BLYP predicts that a neutral missing Co atom in Be4CoAl in F-43m (relative to the pure elements, supercell of 48 atoms) (remark: doubtful: it includes the strain energy of another functional's geometry) has a defect formation energy of 3.4 eV.

DFT (PBEsol) predicts that a neutral Pt vacancy in IrPtCuAl in F-43m (32-atom cell, from the pure elements) has a defect formation energy of 1.7 eV.

DFT (PBEsol) predicts that a neutral missing Sb atom (site 2 of 4) in InAl4AsSb4 in R3m (relative to the pure elements, supercell of 70 atoms) (remark: doubtful) has a defect formation energy of 2.5 eV.

DFT-LDA predicts that a neutral La-on-Ag antisite (6-fold site) in LaAg3Sb2 in P-3m1 (36-atom cell, from the pure elements) (remark: doubtful: it includes the strain energy of another functional's geometry) has a defect formation energy of -1.6 eV.

OFR2 predicts that a neutral missing Hf atom in ScHfN2 in R-3m (relative to the pure elements, supercell of 28 atoms) (remark: doubtful: it includes the strain energy of another functional's geometry) has a defect formation energy of 3.5 eV.

r2SCAN-L gives a neutral missing Mg atom in Mg2CoAl3 in P63/mmc (relative to the pure elements, supercell of 36 atoms) (remark: doubtful: it includes the strain energy of another functional's geometry) a defect formation energy of 1.6 eV.

r2SCAN+D3(BJ) predicts that a neutral missing Se atom (site 8 of 8) in Hf2ZrTiSe8 in P3m1 (relative to the pure elements, supercell of 36 atoms) has a defect formation energy of 3.5 eV.

DFT (PBEsol) predicts that neutral interstitial Pt in Pt5AlSn in P4/mmm (relative to the pure elements, supercell of 28 atoms) has a defect formation energy of 0.2 eV.

r2SCAN meta-GGA gives a neutral missing Mg atom (next to 1 S and 3 Te) in Mg2STe in R3m (relative to the pure elements, supercell of 64 atoms) a defect formation energy of 3.8 eV.

HSE06 hybrid DFT predicts that a neutral interstitial H atom in Ba2ScTiO6 in Fm-3m (relative to the pure elements, supercell of 30 atoms) (remark: doubtful: it includes the strain energy of another functional's geometry) has a defect formation energy of -2.5 eV.

MS0 predicts that a neutral missing Sb atom in YCu2Sb2S2O4 in I4/mmm (relative to the pure elements, supercell of 44 atoms) (remark: doubtful: it includes the strain energy of another functional's geometry) has a defect formation energy of 2.4 eV.

DFT (PBEsol) gives a neutral In-on-Zr antisite in ZrIn6 in Fm-3m (indium-rich, 28 atoms/cell) a defect formation energy of 1.2 eV.

MACE-MPA-0 (machine-learned potential) gives a neutral Pt vacancy in HfPtTe4 in P-3m1 (24-atom cell, from the pure elements) (remark: doubtful: it includes the strain energy of another functional's geometry) a defect formation energy of 2.5 eV.

DFT (PBEsol) gives a neutral Ir-on-Ca antisite (8-fold site) in Ca2Ir2GaSi in P4mm (relative to the pure elements, supercell of 24 atoms) a defect formation energy of 2.7 eV.

DFT (PBEsol) gives a neutral Ba vacancy in Ba2ZnO2Cl2 in C2/m (28-atom cell, from the pure elements) a defect formation energy of 9.1 eV.

DFT (PBEsol) predicts that a neutral Mo-on-Ta antisite in Zr2Ta2MoC5 in C2/m (relative to the pure elements, supercell of 30 atoms) has a defect formation energy of 1.5 eV.

r2SCAN meta-GGA predicts that a neutral missing Pt atom (site 4 of 4) in Ta2Pt9Ag in P4/mmm (relative to the pure elements, supercell of 24 atoms) has a defect formation energy of 1.6 eV.

DFT (PBEsol) gives a neutral Rb interstitial in Rb3PtO4 in I4/mmm (32-atom cell, from the pure elements) a defect formation energy of 0.3 eV.

DFT (PBEsol) gives a neutral interstitial H atom in Gd5Sb3 in P63/mcm (gadolinium-rich, 32 atoms/cell) a defect formation energy of -0.8 eV.

r2SCAN+rVV10 gives a neutral C-on-N antisite in Ti6CN2O3 in P-1 (relative to the pure elements, supercell of 36 atoms) a defect formation energy of 1.5 eV.

r2SCAN meta-GGA gives a neutral interstitial O atom in NbCo4Ag in F-43m (relative to the pure elements, supercell of 24 atoms) a defect formation energy of -0.8 eV.

AM05 gives a neutral In vacancy in NiAuIn4 in P4/mmm (24-atom cell, from the pure elements) (remark: doubtful: it includes the strain energy of another functional's geometry) a defect formation energy of 1.6 eV.

r2SCAN+rVV10 predicts that a neutral Co-on-P antisite in CoP2O7 in C2 (relative to the pure elements, supercell of 30 atoms) has a defect formation energy of 6.3 eV.

optB88-vdW gives a neutral missing Te atom (site 3 of 3) in Ba2GaTe4 in P21/m (relative to the pure elements, supercell of 28 atoms) (remark: doubtful: it includes the strain energy of another functional's geometry) a defect formation energy of 1.0 eV.

r2SCAN meta-GGA gives a neutral missing Ge atom in Pd3Ni3GeSi5 in P4mm (relative to the pure elements, supercell of 48 atoms) a defect formation energy of 0.7 eV.

optB88-vdW predicts that a neutral missing C atom in W2Cr2CN3 in P-6m2 (relative to the pure elements, supercell of 32 atoms) (remark: doubtful: it includes the strain energy of another functional's geometry) has a defect formation energy of 0.6 eV.

DFT-LDA gives a neutral Te-on-Hg antisite in HgTeSe2 in C2/m (relative to the pure elements, supercell of 36 atoms) (remark: doubtful: it includes the strain energy of another functional's geometry) a defect formation energy of 0.9 eV.

DFT-LDA predicts that a neutral Te vacancy (next to 3 Mg and 1 Zn) in MgCdZn2Te4 in R3m (32-atom cell, from the pure elements) (remark: doubtful: it includes the strain energy of another functional's geometry) has a defect formation energy of 3.7 eV.

HSE06 hybrid DFT gives a neutral missing Sn atom (site 1 of 3) in Sn3GeSi6 in Cm (relative to the pure elements, supercell of 30 atoms) (remark: doubtful: it includes the strain energy of another functional's geometry) a defect formation energy of 3.5 eV.

WC gives a neutral missing Se atom in La3SeO3 in R-3 (relative to the pure elements, supercell of 28 atoms) (remark: doubtful: it includes the strain energy of another functional's geometry) a defect formation energy of 4.9 eV.

r2SCAN+SOC predicts that a neutral Ga-on-Ir antisite in BaCaIrGa in R3m (relative to the pure elements, supercell of 28 atoms) (remark: doubtful: it includes the strain energy of another functional's geometry) has a defect formation energy of 0.3 eV.

PET-OMat-S (machine-learned potential) predicts that a neutral interstitial H atom in Zr4GeSi in P4/mcc (relative to the pure elements, supercell of 24 atoms) has a defect formation energy of -0.8 eV.